First-principles data

At the rev-vdW-DF2//r2SCAN+rVV10 level, the etch step F2(g) → 2 F (together on 1 S) (F2 breaking its F-F bond) on monolayer WS2 (1.39 nm² cell) (remark: not checked against measurements) shows a reaction energy (from the separated reactants to the product) of -1.68 eV. According to r2SCAN+rVV10, the reaction O-H* + HfCp(NMe2)3 → O-Hf(C5H5)(NMe2)2* + HNMe2 (first ligand exchange) on OH-terminated amorphous HfO2 (6.7 OH nm⁻²) (A_cell = 1.19 nm²) (remark: not checked against measurements; one patch of a glass that a learned potential made) has a reaction energy (from the separated reactants to the separated products) of -1.92 eV, a reaction energy (from the separated reactants to the adsorbed products, before desorption) of -2.61 eV and a desorption energy of the gaseous product of 0.69 eV. According to RPBE//rev-vdW-DF2, CHCCHCH2CHC(a) → CCHCH2CHC(a) + CH(a) on the platinum (111) surface (remark: not checked against measurements) has a reaction energy (each species adsorbed separately) of -0.79 eV. According to r2SCAN on r2SCAN+rVV10 geometries, the reaction Si-Si + CH3OH → Si-OCH3 + H-Si of one molecule with one Si-Si bond in hydrogenated a-SiC containing 42 atom % H (Si40C44H60 supercell) (3-bond average, typical sites) (remark: the same calculation in r2SCAN+rVV10 missed its lab check on reaction energies; the glass is a bond-switching model; many such bonds gave no path) has a reaction energy (from the free gas and the empty glass, negative if favourable) of 1.03 eV. At the HSE06-D3(BJ)//r2SCAN+rVV10 level, the etch step SF4(g) → F (on 2 Ga) + SF3 (on 1 O) (SF4 breaking its S-F bond) on pristine (010) facet of β-phase Ga2O3 (A_cell = 1.37 nm²) (remark: not checked against measurements; the surface is metastable, as it has a lower form) shows a reaction energy (from the separated reactants to the product) of -2.13 eV. According to HSE06-D3(BJ)//r2SCAN+rVV10 with a ωB97M-V cluster correction, the reaction O-Si(SiCl3)Cl2* + H2O → O-SiCl2(OH)* + SiHCl3 (co-reactant's ligand exchange; following O-H* + Si2Cl6 → O-Si(SiCl3)Cl2* + HCl; the grafted Si is bonded to one O of the surface; SiCl3 = trichlorosilyl) on α-cristobalite SiO2(101) surface with 4.9 single silanol groups/nm² (A_cell = 1.63 nm²) (remark: not checked against measurements; other bonds change too) has a reaction energy (from the separated reactants to the separated products) of -0.92 eV, a reaction energy (from the separated reactants to the adsorbed products, before desorption) of -1.50 eV and a desorption energy of the gaseous product of 0.58 eV. According to rev-vdW-DF2, SiCl3I* dissociation to SiCl3* and I* on C54-phase TiSi2(131) with mixed Si/Ti termination (indexed with a < b < c) (remark: not checked against measurements; an adsorbate has partly split) has a reaction energy (each species adsorbed separately) of -1.26 eV. At the r2SCAN+rVV10 level, the etch step (*NH)2(*O)SiF + HCl(g) → (*NH)2SiClF + *OH (HCl breaking the Si-O back bond) on non-crystalline Si2N2O with functional groups at areal densities of 1.7 nm⁻² (NH2), 3.4 nm⁻² (OH) and 3.4 nm⁻² (NH) (starting coordination of the Si site: 1 F at 1.59 Å + 1 O at 1.64 Å + 2 N at 1.69, 1.71 Å, scissile bond 1.64 Å, A_cell = 1.18 nm²) (remark: not checked against measurements; one patch of a glass that a learned potential made; one site of one small amorphous model; the surface is metastable, as it has a lower form) shows a reaction energy (from the separated reactants to the product, at the best site found) of -0.35 eV.